First-principles data

interstitial molecular O2 in amorphous indium gallium oxide (In:Ga = 3:1), q = 0, molecular O2 (S = 1), no metal–O bonds
functional: r2SCAN
remark: a learned potential made the glass
interatomic distance in the O–O bond: 1.212 Å
largest harmonic vibrational wavenumber with only the defect atoms free to move: 1521 cm^-1
average Bader charge of those O atoms: -0.08 e

self-trapped holes (a peroxide at charge +2) in amorphous In-Ga-Zn oxide (In:Ga:Zn = 2:3:1), charge +2, as a peroxide ion, with O bonded to Ga at 1.93 Å, Zn at 2.08 Å, Ga at 2.31 Å, and O bonded to Ga at 1.90 Å, Zn at 2.11 Å, In at 2.54 Å
functional: r2SCAN
remark: a learned potential made the glass; the holes would rather be in the valence band
interatomic distance in the O–O bond: 1.494 Å
largest harmonic vibrational wavenumber with only the defect atoms free to move: 862 cm^-1
average Bader charge of those O atoms: -0.71 e